{"compound": "gaseous MoHCl3", "system": "name: trichlorohydridomolybdenum", "method": "binary-encounter-Bethe (BEB) theory on Hartree-Fock orbitals with an ωB97M-V threshold", "remark": "not checked against measurements; Hartree-Fock's electronic state may differ from DFT's", "electron-impact ionization rate constant (Maxwellian EEDF, T_e = 2 eV) [m³/s]": 2.7e-16, "electron-impact ionization rate constant (Maxwellian EEDF, T_e = 3 eV) [m³/s]": 2.3e-15, "electron-impact ionization rate constant (Maxwellian EEDF, T_e = 5 eV) [m³/s]": 1.7e-14, "electron-impact ionization rate constant (Maxwellian EEDF, T_e = 10 eV) [m³/s]": 9.2e-14}
{"compound": "gaseous GaOBr", "system": "name: bromooxogallium", "method": "binary-encounter-Bethe (BEB) theory on Hartree-Fock orbitals with an ωB97M-V threshold", "remark": "not checked against measurements", "electron-impact ionization rate constant (Maxwellian EEDF, T_e = 2 eV) [m³/s]": 2.1e-16, "electron-impact ionization rate constant (Maxwellian EEDF, T_e = 3 eV) [m³/s]": 1.8e-15, "electron-impact ionization rate constant (Maxwellian EEDF, T_e = 5 eV) [m³/s]": 1.2e-14, "electron-impact ionization rate constant (Maxwellian EEDF, T_e = 10 eV) [m³/s]": 5.9e-14}
{"compound": "gaseous TiCpMe2", "system": "name: (cyclopentadienyl)dimethyltitanium", "method": "binary-encounter-Bethe (BEB) theory on Hartree-Fock orbitals with an ωB97M-V threshold", "remark": "not checked against measurements; Hartree-Fock's electronic state may differ from DFT's", "electron-impact ionization rate constant (Maxwellian EEDF, T_e = 2 eV) [m³/s]": 1.4e-15, "electron-impact ionization rate constant (Maxwellian EEDF, T_e = 3 eV) [m³/s]": 7.5e-15, "electron-impact ionization rate constant (Maxwellian EEDF, T_e = 5 eV) [m³/s]": 3.7e-14, "electron-impact ionization rate constant (Maxwellian EEDF, T_e = 10 eV) [m³/s]": 1.6e-13}
{"compound": "gaseous PtCl2(CO)", "system": "name: carbonyldichloroplatinum", "method": "binary-encounter-Bethe (BEB) theory on Hartree-Fock orbitals with an ωB97M-V threshold", "remark": "not checked against measurements; Hartree-Fock's electronic state may differ from DFT's", "electron-impact ionization rate constant (Maxwellian EEDF, T_e = 2 eV) [m³/s]": 2.3e-16, "electron-impact ionization rate constant (Maxwellian EEDF, T_e = 3 eV) [m³/s]": 2.2e-15, "electron-impact ionization rate constant (Maxwellian EEDF, T_e = 5 eV) [m³/s]": 1.6e-14, "electron-impact ionization rate constant (Maxwellian EEDF, T_e = 10 eV) [m³/s]": 8.6e-14}